{"formula": "wurtzite AlP", "sg": "P63mc", "case": "+3% uniaxial strain along [1-100]", "experimental value": "unstrained AlP (F-43m): static permittivity 9.8 (300 K)", "xc": "DFT-PBE", "static εr": 11}
{"formula": "rhombohedral Ag7CuO4", "sg": "R-3m, no. 166", "xc": "DFT-PBE", "length of lattice vector a [Å]": 6.998, "c-axis lattice parameter [Å]": 15.12, "crystal density [g/cc]": 6.859, "average nearest-neighbor distance [Å]": 2.025, "shortest Ag nearest-neighbour distance [Å]": 2.060, "longest Ag–neighbour distance in the first coordination sphere [Å]": 2.133}
{"formula": "orthorhombic HfO6Pb2Ti", "sg": "Amm2, no. 38", "xc": "DFT-PBE", "directional harmonic mean hole mass ⟨1/mh*⟩⁻¹ [m₀]": 0.578}
{"formula": "NaLiS2", "sg": "P3m1", "xc": "hybrid DFT (HSE06)", "computed minimum vertical band gap [eV]": 2.306}
{"formula": "C", "case": "sheet, +0.8% biaxial strain in its plane", "xc": "AM05", "strain energy Es [meV per atom]": 4.306, "mean in-plane 2D stress (positive = tensile) [N/m]": 3.117}
{"formula": "SSeV", "case": "two-dimensional (2D) nanosheet, in-plane εxx = εyy = -0.5%", "xc": "DFT-PBE", "remark": "doubtful", "CBM depth below vacuum [eV]": 5.8}
{"formula": "tetragonal AlLaMgO4", "sg": "I4mm, no. 107", "xc": "DFT-PBEsol", "directional harmonic mean hole mass ⟨1/mh*⟩⁻¹ [m₀]": 1.998}
{"formula": "trigonal AlCu2GaO4", "sg": "P-3m1, no. 164", "case": "(0001) in-plane biaxial strain of +2%, no out-of-plane cell relaxation", "xc": "SevenNet-l3i5 (machine-learned potential)", "strain energy Es [meV per atom]": 8.249, "direction-averaged in-plane stress σip (positive for tension) [GPa]": 5.887}
{"formula": "anduoite (As2Ru)", "xc": "DFT-PBE", "directional harmonic mean hole mass ⟨1/mh*⟩⁻¹ [m₀]": 0.283}
{"formula": "FeCoPdNi", "sg": "Pmmm", "xc": "DFT-PBEsol", "density of states within about 0.2 eV of the Fermi energy [states/eV per atom]": 0.744, "spin polarization near EF [%]": -58.17, "maximum spin magnetic moment on a single atom [μB]": 2.851}
{"formula": "ε-FeSi", "xc": "SevenNet-l3i5 (machine-learned potential)", "lowest zone-center optical phonon frequency (negative if imaginary) [cm⁻¹]": 139.3}
{"formula": "hexagonal O2Ti", "sg": "P6_222, no. 180", "experimental value": "O2Ti (anatase, I41/amd): smallest direct gap 3.5 eV", "xc": "RPBE", "computed minimum vertical band gap [eV]": 3.539}